First-principles data

Ca6Si2O [P21/c]
functional: r²SCAN
electric field gradient Vzz at Si: 1.58 ×10²¹ V/m²
EFG asymmetry (Si): 0.75
electric field gradient Vzz at O: -0.46 ×10²¹ V/m²
EFG asymmetry (O): 0.80
abs(CQ) for O: 0.283 MHz
O NQR frequency ν_NQR (highest line): 0.077 MHz

RuCoMgP2 [I-4m2, #119]
functional: r²SCAN
Bader partial charge averaged over Mg sites: 1.67 e
Bader partial charge averaged over Co sites: -0.03 e
Bader partial charge averaged over Ru sites: -0.45 e
Bader partial charge averaged over P sites: -0.59 e

MnCo3Mg2S8 [R-3m, #166]
functional: r²SCAN
V/N: 17.3 A^3/atom

Ir6TaZr [P4/mmm, #123]
functional: r²SCAN
PDOS(EF) of zirconium 4d orbitals per eV per atom of Zr: 0.14
PDOS(EF) of tantalum 5d orbitals per eV per atom of Ta: 0.20
PDOS(EF) of iridium 5d orbitals per eV per atom of Ir: 0.45

Cs2Hg2CrBr4 [I4/mmm]
functional: r2SCAN+rVV10
conduction-band density-of-states effective mass: 6.0 m0
effective density of states for electrons at room temperature: 3.7e+20 per cm³
spacing of the two lowest conduction bands in the spin channel of the CBM: 0.00 eV
mh*: 2.2 m0
valence band DOS mass: 1.7 m0
hole effective density of states (Nv) at room temperature: 5.7e+19 per cm³

TiHfCaSrO6 [F-43m, #216]
functional: r2SCAN shifted to the HSE06 gap
static refractive index n(0): 2.07
electronic dielectric constant: 4.29
refractive index at a wavelength of 589 nm: 2.12
Abbe value: 28
absorption threshold for vertical transitions at α = 1 μm⁻¹: 4.49 eV
calculated energy difference ΔE (absorption onset minus band gap): 0.35 eV

Sn4RhNi [I4/mcm, #140]
functional: r²SCAN
Sn 5p PDOS per atom integrated over occupied states: 2.6
band center ε_5p − EF of occupied Sn states: -3.96 eV

Pd2LaP2 [I4/mmm, #139]
functional: r²SCAN
calculated band gap: 0.00 eV